Crystal & Symmetry & Theory & Result \\
\hline
monoclinic Ag2In2TeS3 & C2, no. 5 & Boltzmann equation in r2SCAN & share of the lattice thermal conductivity that is tunnelling between modes at 300 K by the Boltzmann equation in r2SCAN 11.88 %; ratio of the best direction's lattice thermal conductivity to the worst's at 300 K by the Boltzmann equation in r2SCAN 1.40; lattice thermal conductivity in its worst direction at 300 K by the Boltzmann equation in r2SCAN 0.67 W/(m K); mean width of the phonons, as a share of their frequency, at 300 K by the Boltzmann equation in r2SCAN 4.33 %; mean lattice thermal conductivity in r2SCAN at 300 K 0.79 W/(m K) \\
rhombohedral Sr2Hf7O16 & R-3, no. 148 & r2SCAN+rVV10 & formation energy -3.80 eV/atom \\